Computed values

When an O atom (bonded to 1 In and 2 Ga; to 1 In, 2 Ga and 1 Zn without the defect; 3.58 Å from the defect) at an O vacancy (charge +2; the missing O was bonded to 1 In and 2 Ga; nearest metals In at 2.2 Å, Ga at 2.4 Å, Ga at 3.2 Å, In at 3.7 Å and Ga at 3.8 Å) in amorphous multicomponent oxide with In, Ga and Zn cations in a mole ratio of 3:2:1 is calculated with LAK on r²SCAN geometries (remark: such values missed their lab check; a learned potential made the glass), the C_Q (e²qQ/h) of ¹⁷O is 4.88 MHz.
We ran PW6B95-D3(BJ)//ωB97X-D3(BJ) on the gas-phase ligand exchange SiH2I2 + Al(C2H5)3 → SiH2ICH2CH3 + Al(C2H5)2I (remark: not checked against measurements) and found that its enthalpy barrier at 298 K with respect to the free reactants on the singlet potential energy surface is 32.4 kJ mol⁻¹.
We ran HSE06 on r²SCAN geometries on an O atom (bonded to 3 In and 1 Zn; 2.43 Å from the defect) at an O vacancy holding two H (charge +2; as one H on metal and a hydroxyl; the missing O was bonded to 3 In; nearest metals In at 2.0 Å, In at 2.3 Å, In at 2.7 Å, Zn at 2.8 Å and In at 3.5 Å) in amorphous In-Zn-O with In:Zn = 5:1 (remark: such values missed their lab check; a learned potential made the glass) and found that its C_Q (e²qQ/h) of ¹⁷O is 2.78 MHz.
We ran LDA + Kubo-Greenwood on PBEsol geometries on randomly placed Nb atoms on Mo sites in Mo [Im-3m] (25.0 per 100 lattice sites, atoms at rest, averaged over directions) and found that its residual (zero-temperature) resistivity is 4.6 micro-ohm cm and its ρ_res/c (c = defect concentration) is 0.18 μΩ cm per % of sites.
When the etch step *Ta + *OH + HF(g) + HF(g) → *Ta-F + HF(g) + H2O(g) (HF turning OH into H2O, with a second HF as the proton's relay) on amorphous Ta2O5 with a surface OH concentration of 4.7 × 10¹⁴ cm⁻² (at a site with one Ta that starts bonded to O at 1.88, O at 1.89, O at 1.90, O at 1.91 and O at 2.05 Å, 1.27 nm² cell) is calculated with transition-state theory on rev-vdW-DF2//r²SCAN+rVV10 (remark: not checked against measurements; a barrierless path may exist; a higher saddle may lie on the way; a lower path may exist; one patch of a glass that a learned potential made; the products lie above the transition state; the surface is metastable, as it has a lower form), the log base 10 of the per-second reaction rate constant of the adsorbed species at 25 °C is 3.8, the log base 10 of the per-second reaction rate constant of the adsorbed species at 250 °C is 7.7 and the log base 10 of the per-second reaction rate constant of the adsorbed species at 600 °C is 9.9.
We ran rev-vdW-DF2 on the surface reaction SiBrI(ads) → SiI(ads) + Br(ads) on ScSi(010) with mixed Sc/Si termination (c < a < b) (remark: not checked against measurements) and found that its ΔrE for separately adsorbed species is -1.68 eV.
When an O atom (bonded to 1 In and 2 Ga; 3.12 Å from the defect) at an O vacancy (charge 0; the missing O was bonded to 2 In and 2 Ga; nearest metals In at 2.0 Å, Ga at 2.0 Å, Ga at 2.4 Å, In at 2.9 Å and In at 3.4 Å) in amorphous In-Ga-O with In:Ga = 1:1 is calculated with r2SCAN (remark: not checked against measurements; a learned potential made the glass; with the core hole its sign may differ), the initial-state O 1s core-level binding energy shift relative to the O average in the defect-free film is 0.32 eV and the O 1s binding energy shift without final-state effects, relative to the same atom in the absence of the defect is 0.24 eV.
We ran rev-vdW-DF2 on the reaction Ir(EtCp)(chd)* → Ir(cyclo[CH2CHCHCHCHCH])(EtCp)* + H* on Ir(211) precovered with 7.7 O per nm² (1.82 nm² cell, chd: 1,3-cyclohexadiene) (remark: this method missed its lab check on clean surfaces' barriers; a lower path may have been missed) and found that its TS energy vs. gas-phase reactant is -1.99 eV.
We ran r2SCAN on monoclinic (P21/c) ZrO2 with Pr on 18.8% of the cation sites and compensating vacancies on 4.69% of the O sites (stress-free, one quasi-random Zr26Pr6O61 cell) (remark: not checked against measurements) and found that its shortest axis of the pseudocubic unit cell is 5.245 angstrom, its bpc (apc ≤ bpc ≤ cpc) is 5.293 angstrom and its longest pseudocubic axis is 5.380 angstrom.
We ran LAK on r²SCAN geometries on an O atom (bonded to 2 In and 2 Zn; 3.50 Å from the defect) at an O vacancy (charge +2; the missing O was bonded to 1 Ga and 3 Zn; nearest metals Zn at 1.7 Å, Zn at 2.4 Å, Ga at 2.4 Å, Zn at 3.0 Å and Ga at 3.3 Å) in amorphous In-Ga-Zn oxide (In:Ga:Zn = 1:1:2) (remark: such values missed their lab check; a learned potential made the glass; includes a lasting rearrangement of the glass) and found that its C_Q (e²qQ/h) of ¹⁷O is -2.19 MHz.
When a C atom (bonded to H and 2 C, and to Ru of the surface; one of 2 alike) of intact adsorbed NiCp2 on Ru(0001)-(2×2) with 0.25 ML of O in hcp sites (coverage 0.99 per nm²) is calculated with r²SCAN+rVV10 (remark: partly dissociated, with a bond stretched by over 18%), the internuclear distance of the carbon-hydrogen bond is 1.09 angstrom, the length of the shortest carbon–carbon bond is 1.45 angstrom, the longest C–C bond is 1.46 angstrom, the bond length between adsorbate C and surface Ru is 2.28 angstrom and the vertical position with respect to the top non-H surface atom prior to adsorption is 1.1 angstrom.
We ran PBEsol on the antipolar Pbca phase of Hf0.5Zr0.5O2 with Ho substituted on 18.8% of the cation sites and 4.69% of the O sites vacant for charge compensation (stress-free, one quasi-random Hf13Zr13Ho6O61 cell) (remark: not checked against measurements; the antipolar phase is strongly distorted; a more distorted form of the stress-free antipolar phase is lower; 4f levels left out) and found that its calculated electronic band gap (counting any defect levels) is 3.74 eV.
When an N atom (in C11H24HfN3, which has no bond to the surface; bonded to H, 2 C and Hf; donating 2 H bonds to O) of reacted HfCp(NMe2)3 (turned into C11H24HfN3 (with H from the slab, with no bond to the surface)) on TiN(111) covered by 2/3 ML O + 1/3 ML OH, both on the N sites that continue the bulk lattice (coverage 0.62 per nm²) is calculated with r²SCAN on r²SCAN+rVV10 geometries (remark: an idealized termination; other products may be lower; the hole is probably overscreened in this small cell; a charge-transfer final state, so the main line may lie higher), the Q_Bader of N (final state, incl. core-hole charge) is -1.26 e and the change in adsorbate Bader electron population from the ground state to the core-hole state (overestimates electron transfer) is 0.53.
We ran LAK on r²SCAN geometries on an In atom (bonded to 5 O at 2.04 to 2.26 Å) in amorphous In-Zn-O with In:Zn = 2:1 (defect-free, quenched sample 5) (remark: such values missed their lab check, which had only other elements; a learned potential made the glass) and found that its ¹¹⁵In quadrupolar coupling constant C_Q is 114 MHz.
When the reaction Pb* + F* + H2(g) → PbH* + HF(g) at a top Pb atom (originally bonded to 7 F) on β-PbF2(111) surface (1.35 nm² cell) is calculated with ωB97M-V//r²SCAN+rVV10 (remark: not checked against measurements; may include a rearrangement of the surface), the reaction energy of the ligand uptake step is 1.67 eV.
We ran rev-vdW-DF2 on an ordered monolayer of the carboxylic acid C9H18O2 (R-COOH → RCOO* + H*, R = octyl, H* on a surface anion) on unfunctionalized MgO(100) (3.79 molecules per nm², 1 per cell) (remark: not checked against measurements) and found that its reaction energy per molecule relative to the uncoated surface and gas-phase molecules (negative = favorable) is -1.96 eV and its ΔE_rxn per unit area (vs uncoated surface + gas, negative if exothermic) is -7.4 eV/nm².
We ran transition-state theory on r²SCAN+rVV10 on the reaction Zn-O + H2 → Zn-H + H-O of one molecule with one Zn-O bond in amorphous InGaZnO4 network (at one 1.99 Å bond picked for a low product, with the attacked Zn bonded to 4 O, and the leaving O to 1 Ga, 1 Zn and 1 In at angles of 100° and 116° to the bond) (remark: not checked against measurements; a learned potential made the glass; other bonds change too; may be several orders of magnitude too high; the search is unsure in glasses with a metal; reducing the cations instead may be far more favourable; no tunnelling or back reaction) and found that its decadic logarithm of the rate coefficient in s⁻¹ for a molecule in the site neighbouring the bond at 25 °C is 5.7.
When a free-standing 0.44 nm thick (101) film of Al3Zr [I4/mmm] (D023 structure, 9 atomic layers, both faces Al-terminated and cut 0.49 Å above the next Al layer) is calculated with RPBE on rescaled r²SCAN geometries (remark: the relaxation wasn't fully converged; functionals differ widely on its moments), the maximum atomic magnetic moment is 0.00 μB.
We ran RPBE on r²SCAN geometries on Ca replacing Mo (Ca_Mo) in MoP [P-6m2] (remark: not checked against measurements) and found that its solution energy of Ca relative to bulk Ca and bulk Mo is 1.69 eV.
When a Sb atom (in ClHOSb; bonded to O and Cl, and to O of the surface) of the adsorbed product of the step O-SbCl2* + H2O → O-SbCl(OH)* + HCl (earlier: SbCl3 binds at O-H and loses Cl as HCl) on (101) face of alpha-cristobalite SiO2 carrying 4.9 hydroxyls per square nanometre as single silanols (coverage 0.61 per nm²) is calculated with PBEsol ΔSCF on r²SCAN+rVV10 geometries (remark: its lab check passed, but had no case like this; its calibration, in a metal, may not carry over; the product may have lower forms; less sure, as electrons probably drifted into a level that the hole pulls down), the Sb 3d5/2 core ionization energy (relative to the vacuum level of the surface with no adsorbate, calibrated using one experimental peak) is 536.68 eV.
When Zn2SnO4 (P4122):Sb_Zn 6.25%, 1.5×10²¹ cm⁻³ (periodic array of neutral dopants, site beside 4 O, at the undoped r2SCAN lattice, site symmetry 2, no spin-orbit coupling) is calculated with LAK on r²SCAN geometries (remark: the same calculation in HSE06 missed its lab check), the electron optical mass parallel to c for the rigid-band host at equal carrier concentration is 0.460 m₀ and the Drude effective mass transverse to the c axis of the dopant-free host with the same number of electrons in rigid bands is 0.470 m₀.
We ran G0W0@ωB97X-D3(BJ)//ωB97X-D3(BJ) on gaseous RuCp(SiH3)(CO)2 (name: dicarbonyl(cyclopentadienyl)(silyl)ruthenium) (remark: not checked against measurements) and found that its negative of the energy of occupied level 13 relative to vacuum, counted from the highest, degenerate levels grouped is 15.4 eV, its negative of the energy of occupied level 14 relative to vacuum, counted from the highest, degenerate levels grouped is 15.7 eV, its negative of the energy of occupied level 15 relative to vacuum, counted from the highest, degenerate levels grouped is 17.2 eV, its negative of the energy of occupied level 16 relative to vacuum, counted from the highest, degenerate levels grouped is 18.3 eV, its negative of the energy of occupied level 17 relative to vacuum, counted from the highest, degenerate levels grouped is 18.5 eV and its negative of the energy of occupied level 18 relative to vacuum, counted from the highest, degenerate levels grouped is 18.8 eV.
We ran ωB97M-V//ωB97X-D3(BJ) on gaseous MnCp(CO)(SMe2) (name: carbonyl(cyclopentadienyl)(dimethyl sulfide)manganese) and found that its Mn 3d contribution to the hole orbital after ionisation without geometry relaxation is 69 %, its C 2p contribution to the hole orbital after ionisation without geometry relaxation is 18 %, its O 2p contribution to the hole orbital after ionisation without geometry relaxation is 11 % and its √⟨r²⟩ of the orbital emptied upon vertical ionization is 1.4 angstrom.
We ran HSE06 on r²SCAN+rVV10 geometries on zinc blende ZnS with Ca on 4.17% of the cation sites (stress-free, one quasi-random Zn46Ca2S48 cell) (remark: not checked against measurements) and found that its VBM relative to wurtzite, aligned at the anions is -0.01 eV and its E_CBM − E_CBM(wurtzite), aligned at the anions is -0.08 eV.